{"compound": "substrate-free ZrO₂ film 6 cation layers thick, cut parallel to the (110) plane of the tetragonal P42/nmc crystal", "system": "indices referred to a 3.6 × 3.6 × 5.2 Å cell, 1 O adsorbed as peroxide per 26 Å² surface cell on each side", "method": "PBEsol on r²SCAN+rVV10 geometries", "remark": "not checked against measurements; the bare film is only metastable; it may have no barrier to the lower form; only metastable", "energy change from the bare film (per O added as a peroxide, taking up O2, negative if favorable) [eV]": -0.272}